Simulation summary

W on Ga's site with added H near the interface of amorphous Al2O3 on β-Ga2O3(-201), depth 7.0 Å in β-Ga₂O₃ (from interface 1) by HSE (remark: one site in one model; the passivant doesn't stay bonded at the defect; not checked against measurements) => binding energy (positive if bound) relative to interstitial H 4.3 Å into the β-Ga2O3 (Fermi level at mid-gap of β-Ga2O3) -0.80 eV